First-principles data

formula & symmetry & case & method & remark & result \\
\hline
SiO2 on Si3N4 & - & Si atom (bonded to 3 N at 1.76 to 1.80 Å and 1 Si at 2.42 Å; 1.6 Å from the defect's centre; 5.9 Å into the amorphous Si3N4 from the interface) at an N vacancy (charge +1; 4.6 Å into the amorphous Si3N4 from the interface) in a stack & HSE06 ΔSCF & atoms' shifts narrowly missed their lab check; one small model of the interface; the frozen core made Si's shifts 12% too large in test molecules & XPS binding-energy shift of Si 2p from the same atom's defect-free value -0.08 eV \\
an isolated pair of neutral K and Cu atoms & - & lowest electronic state found, relative to the separate atoms & scalar-relativistic PBE0 & not checked against measurements & interaction energy ΔE_int at 1.1 Å 46.14 eV; interaction energy ΔE_int at 1.2 Å 29.56 eV; interaction energy ΔE_int at 1.3 Å 18.83 eV; interaction energy ΔE_int at 1.4 Å 11.97 eV; interaction energy ΔE_int at 1.5 Å 7.594 eV; interaction energy ΔE_int at 1.6 Å 4.788 eV \\
(110)-oriented silicon terminated with one hydrogen per topmost surface atom & - & reaction Si-H* + BCl3 → Si-BCl2* + HCl, 1.25 nm² surface unit cell, gas-phase pressure of 10 Pa & transition-state theory on ωB97M-V//r²SCAN+rVV10 & r2SCAN+rVV10 missed its lab check on sticking probabilities; with estimated vibrations & log₁₀ of the net reaction rate per surface site (s⁻¹) at 150 °C, side reactions ignored -22.9; log₁₀ of the net reaction rate per surface site (s⁻¹) at 250 °C, side reactions ignored -18.5; log₁₀ of the net reaction rate per surface site (s⁻¹) at 350 °C, side reactions ignored -15.5; log₁₀ of the net reaction rate per surface site (s⁻¹) at 450 °C, side reactions ignored -13.3 \\
HfO2 & Pca21 & N on O's site next to interstitial H, in its lowest form at each charge & r²SCAN & not checked against measurements & (2+/0) charge transition level above the VBM 0.68 eV; dε(+2/0)/dP, referenced to the VBM -13 meV/GPa; shift per unit pressure of the (+2/0) trap depth measured from the conduction band edge, E_C − E_T 25 meV/GPa \\
AlCl2/Co(0001) & - & - & rev-vdW-DF2 & this method missed its lab check; some starts fell apart, so it may be short-lived & formation energy referenced to solid Al and gas-phase HCl and H2 -3.49 eV \\
gaseous Ni(CH3O)(acac) & - & acac: acetylacetonate & PW6B95-D3(BJ)//ωB97X-D3(BJ) & the singlet is spin-contaminated, so the true gap may be twice this & singlet–triplet splitting E(S) − E(T) 30.4 kJ mol⁻¹ \\
monoclinic (P21/c) ZrO2 with Ce on 12.5% of cation sites, the dopants filling adjacent cation planes in turn, normal to the polar phase's b axis & - & fully relaxed Zr28Ce4O64 supercell & LDA & - & minimum pseudocubic lattice parameter 5.140 Å; median of the three pseudocubic lattice parameters 5.224 Å; largest of the three pseudocubic cell lengths 5.258 Å \\
gas-phase dipolar dissociation e⁻ + SiF4(NH3) → SiF4⁻ + NH3⁺ + e⁻ & - & - & r²SCAN-D4//ωB97X-D3(BJ) & not checked against measurements & thermodynamic threshold energy at 0 K 10.50 eV \\
pristine surface of amorphous InGaZnO4 & - & surface Ga atom (bonded to 3 O, and to N of the adsorbate; 1.1 Å below the adsorbate-free surface's top heavy atom) beside intact adsorbed SiH(NMe2)3, θ = 0.86 nm⁻² & HSE06 ΔSCF on r²SCAN+rVV10 geometries & its lab check passed, but had no case like this; one small patch, and a learned potential made the glass; its calibration, in a metal, may not carry over; at best metastable, as a reacted form is lower; a bond of the surface opens & Ga 2p3/2 XPS peak position on a binding-energy scale zeroed at the adsorbate-free surface's vacuum level and calibrated with one measured line 1123.71 eV \\
hydroxylated α-cristobalite SiO2(101) with 4.9 single silanols per nm² & - & reaction O-AlMe(OiPr)* + NH3 → O-Al(NH2)(OiPr)* + CH4 (co-reactant's ligand exchange; following O-H* + AlMe2(OiPr) → O-AlMe(OiPr)* + CH4; the grafted Al is bonded to one O and one OH of the surface), surface cell area 1.63 nm² & transition-state theory on ωB97M-V//r²SCAN+rVV10 with a CCSD(T) cluster correction & r2SCAN+rVV10 missed its lab check on barriers & log10 of the number of barrier crossings per second per free site from the gas at 1 Torr, 100 °C -10.5; log10 of the number of barrier crossings per second per free site from the gas at 1 Torr, 200 °C -7.8; log10 of the number of barrier crossings per second per free site from the gas at 1 Torr, 300 °C -5.9; log10 of the number of barrier crossings per second per free site from the gas at 1 Torr, 400 °C -4.6; log10 of the surface reaction rate constant in s⁻¹, starting from the adsorbed state, at 100 °C -9.7; log10 of the surface reaction rate constant in s⁻¹, starting from the adsorbed state, at 200 °C -4.9 \\
gaseous Hf(NMe2)2 & - & name: bis(dimethylamido)hafnium & B2GP-PLYP-D3(BJ)//ωB97X-D3(BJ) & not checked against measurements & ionization energy without geometry relaxation 5.89 eV; adiabatic ionization energy (AIE) 5.72 eV \\
SnO2 (P42/mnm) doped on the Sn site at an atomic ratio W/(W + Sn) = 3.12% (8.6×10²⁰ cm⁻³) & - & periodic charge-neutral doping, pristine r2SCAN lattice constants, SOC not included & TASK on r²SCAN geometries & not checked against measurements; dopant states pin the Fermi level, so the carrier count is an estimate & rms electron–impurity matrix element times supercell volume at momentum transfer 0.66 Å⁻¹, 1.28 eV from the band edge 83 eV Å³ \\
In-Ga-Zn oxide (amorphous, 4:1:1 metal atomic ratio) & - & O atom (bonded to 2 In and 1 Ga at 1.86 to 2.20 Å), no defects, quench #4 & HSE06 on r²SCAN geometries & such values missed their lab check; a learned potential made the glass; the sign means little, as η is near 1 & C_Q (e²qQ/h) of ¹⁷O -5.64 MHz \\
Ti(N(CH3)2)2Cl2 adsorbed on N/Ti-terminated TiN(100) & - & - & rev-vdW-DF2 & - & shortest adsorbate-to-substrate Ti–N bond distance 1.94 Å; nearest-neighbor distance from adsorbate Ti to surface Ti 2.95 Å; shortest adsorbate-to-substrate N–Ti bond distance 2.22 Å; shortest adsorbate-to-substrate Cl–Ti bond distance 2.56 Å; Ti–N bond length in the adsorbate 2.20 Å; C–N bond length in the adsorbate 1.48 Å \\
the reaction SiH4* → SiH3* + H* on Mo(110) precovered with 7.1 F per nm² & - & 1.12 nm² cell & rev-vdW-DF2 & not checked against measurements; the layer rearranges into a higher form than its reference, and a lower one may exist; an adsorbed state may be short-lived; it may split as it lands & energy of reaction with all species adsorbed separately -0.23 eV \\
surface-fluorinated rutile SnO2(110) with F coverages of 4.7 nm⁻² (terminal) and 4.7 nm⁻² (bridging) & - & etch step *SnF + HCl(g) → *SnF-Cl + H (on 1 F) (HCl splitting its H-Cl bond), surface unit cell of 1.29 nm² & rev-vdW-DF2//r²SCAN+rVV10 & not checked against measurements; other bonds change too; sensitive to the slab's thickness; the product isn't quite the equation's & activation energy of the reverse reaction 0.40 eV \\